According to DFT (r2SCAN), oxygen interstitial (O_i) in amorphous In-Zn oxide with In:Zn = 5:1 (charge -2, as an oxide ion, with O bonded to Zn at 1.98 Å, Zn at 2.14 Å, In at 2.18 Å, In at 2.21 Å) (remark: a learned potential made the glass) has a highest harmonic wavenumber of the defect with the host atoms frozen of 463 cm^-1 and an AIM charge q(O) of that atom of -1.30 e.

At the optB88-vdW on rev-vdW-DF2 geometries level, an ordered monolayer of the carboxylic acid C13H10O2 (R-COOH → RCOO* + ½ H2, R = biphenyl-4-yl) on bare Ta(110) (4.35 molecules per nm², 2 per cell) (remark: not checked against measurements; a carboxylate has bent over, and binds through its carbon too) shows a SAM formation energy per molecule vs the unfunctionalized surface and gas-phase precursor (negative if exothermic) of -4.21 eV.

According to HSE06 ΔSCF on r2SCAN+rVV10 geometries, a surface In atom (bonded to 6 O; 1.7 Å below the adsorbate-free surface's top heavy atom) beside reacted acetylacetone (enol) (split into C5H7O2 (on In) and H (on O)) on hydroxylated bixbyite In2O3(111), with 3.4 bridging OH per nm² (coverage 0.56 per nm²) (remark: its calibration, in a metal, may not carry over; other products may be lower) has an In 3d5/2 core ionization energy (relative to the vacuum level of the surface with no adsorbate, calibrated using one experimental peak) of 448.55 eV.

According to r2SCAN (VASP), Zr substituting for Au at the (111) coherent twin boundary in Au (Fm3̄m) has a Bader charge of Zr at the site nearest the fault plane of 1.9 e, a closest zirconium–gold contact at the position nearest the plane of the fault of 2.906 Å, a Zr off-site displacement (site nearest the fault plane) of 0.00 Å, a net atomic charge of Zr from Bader analysis, far from the fault of 1.9 e, a d_min(Zr–Au) far from the fault of 2.905 Å and an off-center displacement of Zr far from the fault of 0.00 Å.

According to HSE06 (partly with r2SCAN force constants) + T-matrix and Boltzmann transport, an Au-for-Zn substitution (Au_Zn) in wurtzite ZnO (P6₃mc) (defect charge +1, Au in a relaxed off-site position, scattering by free carriers excluded, 1e20 defects per cm³) (remark: the same calculation in r2SCAN missed its lab check on dopants that give free carriers; the defect's scattering is probably a little low; the longest shear waves are probably too slow) has an avg. phonon-defect scattering rate (ΔIFC only, f = 0.5 THz) of 0.025 ns⁻¹ and an avg. phonon-defect scattering rate (ΔIFC only, f = 1 THz) of 0.35 ns⁻¹.

At the DFT (r2SCAN) level, NiSi₂ (Fm3̄m) (C1 fluorite lattice, fully relaxed shear along [100] on the (001) plane) shows a shortest interatomic distance d(Si–Si) at the highest stress for pairs that were neighbours before straining of 2.39 Å, a longest Si–Si bond length at peak stress (bonds as defined in the unstrained crystal) of 3.03 Å, a minimum Ni–Si distance at maximum stress among atoms that are neighbors in the unstrained crystal of 2.28 Å and a longest Ni-Si distance at maximum stress among pairs that are neighbours in the undeformed lattice of 2.47 Å.

According to DFT (r2SCAN), an In atom (bonded to 5 O; 2.57 Å from the defect) at interstitial H (charge -1; as H on metal; nearest metals In at 1.8 Å, Zn at 1.9 Å, Ga at 2.3 Å, In at 2.6 Å and In at 3.5 Å) in amorphous In-Ga-Zn oxide (In:Ga:Zn = 2:3:1) (remark: such values missed their lab check, which had only other elements; a learned potential made the glass; usually not the lowest form at this charge; includes a lasting rearrangement of the glass) has a C_Q(¹¹⁵In) of 170 MHz and a ηQ of 0.48.

According to HSE06 on r2SCAN geometries, a metal with a share of the trapped electrons at an O vacancy holding one H (charge -1; with two electrons trapped on metals) in amorphous multicomponent oxide with In, Ga and Zn cations in a mole ratio of 5:1:3 (remark: such values missed their lab check; a learned potential made the glass; most sites may ionize in a larger cell; most sites are probably less stable than at charge +1) has a mean abs(C_Q) of ⁷¹Ga for 4 sites with Ga as that atom of 16.8 MHz, an absolute ⁷¹Ga C_Q (lowest of 4 sites where that metal is Ga) of 15.1 MHz, an absolute ⁷¹Ga C_Q (highest of 4 sites where that metal is Ga) of 20.6 MHz and a site-to-site variation (1σ) in the magnitude of the ⁷¹Ga nuclear quadrupole coupling constant C_Q among 4 gallium sites of 2.6 MHz.

According to PBEsol molecular dynamics, one impact of a neutral 50 eV Ar atom on W(110) without adsorbates (0 K slab, normal-incidence trajectory whose line lies 1.57 Å and 1.69 Å from two W atoms at the top) (remark: not checked against measurements; one trajectory, not a mean) has a kinetic energy Ek of Ar after scattering from the surface of 13.29 eV and a scattered Ar energy normalized to its incident energy of 26.6 %.

At the HISS level, O-vacancy defect near the interface of an amorphous ZrO₂ film on amorphous Al₂O₃ (0.6 Å into the amorphous ZrO2 from interface 1, total charge +2, reaction: H in the O vacancy + H on a nearby anion → the vacancy + H2) (remark: one path at one site in one model; the reactants have a lower arrangement; not checked against measurements) shows a forward reaction barrier of 0.13 eV.

At the ωB97M-V/C-PCM//B3LYP-D4 level, Sn-O scission by H₃PO₄(aq) in Sn(OH)₃-OSn(OH)₂CH₃ (Sn-oxo resist cluster model) (with 3 more explicit water molecules and 1 mol dm⁻³ etchant, entering group attaches to the metal first, not the most favourable route found) (remark: this method missed its lab check; rough, as a constrained structure stands in for a saddle; the metal has fewer neighbors than in many solids, so may react far more easily than its film; the metal may hold too few waters; ωB97M-V's barriers on metals are below measured ones; forms with a further bridge, which can be much lower, were left out) shows a Gibbs free energy of activation ΔG‡ at 25 °C for the greatest climb from the reactants or any previously reached minimum of 51.1 kJ mol⁻¹.

According to hybrid DFT (HSE06), the Li-S pair (Li_Ga–S_O) in beta-Ga₂O₃ (charge -1, spin 1/2, on the Ga site with 4 O at a mean 1.84 Å and the O site with 3 Ga at a mean 1.91 Å, about Cs symmetry, nucleus: O with 4 Ga at 1.87 to 2.09 Å, 3.03 Å from the atom with the most spin, mean of 2 alike) (remark: this charge is never the stable one) has a ¹⁷O Fermi contact term of -6.59 MHz, an anisotropic part b of the ¹⁷O hyperfine interaction (A∥ = a_iso + 2b) of -3.90 MHz, an electric quadrupole interaction constant eQV_zz/h of O-17 of -2.57 MHz, a quadrupolar asymmetry parameter ηQ of 0.13, a Voronoi spin population of the atom of 0.024 electrons and an atomic s spin population ρs (PAW sphere) of 0.001 electrons.

At the r2SCAN+rVV10 level, an O vacancy near the interface of amorphous SiO₂ on single-layer MoS₂ (3.2 Å into the amorphous SiO2 from interface 1, total charge +1, reaction: Si-H-Si → Si-Si + H on a nearby anion) (remark: one path at one site in one model; the products have a lower arrangement; only H's modes are counted; not checked against measurements) shows a zero-point vibrational energy (ZPVE) correction to the forward barrier height, with H of -0.058 eV, a ΔZPE of the forward barrier for D of -0.041 eV, a zero-point correction to the reverse barrier with hydrogen of -0.154 eV, a ΔZPE of the reverse barrier with deuterium of -0.109 eV, a ZPE correction to the reaction energy (H) of 0.095 eV and a change in reaction energy due to zero-point energy, deuterated of 0.067 eV.

According to DFT (r2SCAN), As on Ga's site at the P core of the 90° Shockley partial in GaP (F-43m) (Burgers vector 1/6⟨112⟩, line along ⟨110⟩, glide plane (111), core structure: glide set, with the double-period reconstruction, one defect per 15.4 Å of line) (remark: this method missed its lab check in Si) has a dislocation binding energy of the defect with charge 0, positive if attractive of 1.31 eV.

According to rev-vdW-DF2, inward diffusive transport of P at the mixed Al–Ir termination of IrAl(110) (2.0 P nm⁻², incorporation from the most stable surface site into the most stable subsurface site (2.15–4.3 Å deep)) (remark: not checked against measurements; a whole plane shifted sideways, so it may depend on the slab's size; a lower route may have been missed; the saddle leads to a state with a displaced host atom) has an energy barrier for the entire pathway, neglecting zero-point vibrational energy of 5.97 eV.

At the DFT (r2SCAN) level, an As dangling bond (backed by three Ga) near the interface of HfO2 on GaAs(110) (1.2 Å into the GaAs from interface 2, the lower (110) face of GaAs against HfO2, total charge 0, reaction: among the atoms of As• + HCl, a step that breaks As-H, Hf-Cl and Hf-Cl and forms As-Cl, Hf-H and Hf-H) (remark: one path at one site in one model; a more direct path may be much lower; not checked against measurements) shows a transition-state energy relative to the isolated neutral dangling bond and gas-phase HCl of 1.66 eV.